{"compound": "gaseous MoO2HCl⁻", "system": "doublet, anion of: chlorohydridodioxomolybdenum", "method": "ωB97X-D3(BJ)", "Hirshfeld spin population ρ_spin(H)": 0.02, "Hirshfeld spin population ρ_spin(Cl)": 0.09}
{"compound": "gaseous Mo(O)HCl⁻", "system": "doublet, anion of: chlorohydridooxomolybdenum", "method": "ωB97X-D3(BJ)", "Hirshfeld spin population ρ_spin(H)": 0.02, "Hirshfeld spin population ρ_spin(Cl)": 0.03}
{"compound": "gaseous HCOCl⁺", "system": "doublet, cation of: formyl chloride", "method": "ωB97X-D3(BJ)", "Hirshfeld spin population ρ_spin(H)": 0.06, "Hirshfeld spin population ρ_spin(Cl)": 0.09}
{"compound": "gaseous CHFClI⁺", "system": "doublet, cation of: chlorofluoroiodomethane", "method": "ωB97X-D3(BJ)", "Hirshfeld spin population ρ_spin(H)": 0.00, "Hirshfeld spin population ρ_spin(F)": 0.00, "Hirshfeld spin population ρ_spin(Cl)": 0.20, "Hirshfeld spin population ρ_spin(I)": 0.79}